formula & case & method & remark & ¹⁴N isotropic hyperfine coupling constant [MHz] & axial part b of the ¹⁴N hyperfine interaction (A∥ = a_iso + 2b) [MHz] \\
\hline
w-AlN & complex of a Ti-for-Al substitution and a Ca-for-Al substitution, charge +1, spin 1/2, about C1 symmetry, nucleus: N with 4 Al at 1.85 to 1.90 Å, 2.77 Å from the atom with the most spin & r²SCAN on HSE06 geometries & in a test radical the isotropic part was over 25% off the all-electron value & 5.30 & 4.01 \\